compound & system & theory & remark & energy change on reactive adsorption of the gas-phase molecule (negative if exothermic) [eV] \\
\hline
clean beta-phase Si3N4(0001) substrate after MoCl5 adsorption & coverage 0.67 per nm², reacted: split into MoCl3 (on N and Si) and 2 × Cl (on Si), 2 Mo-Cl bonds opened & RPBE-D3//r2SCAN+rVV10 & not checked against measurements; the surface is metastable, as it has a lower form; other products may be lower & -6.67 \\
trisilylamine adsorbed on fluorinated rutile SnO2(110), with 4.7 terminal F and 4.7 bridging F per nm² & coverage 0.78 per nm², reacted: 1 of its Si on 2 F, rearranged, and in the adsorbate 1 Si-H bond opened and 1 N-H bond formed & RPBE-D3//r2SCAN+rVV10 & not checked against measurements; electrons probably enter the slab's conduction band, so it's sensitive to the cell and method; depends on the slab's thickness; other products may be lower & -2.57 \\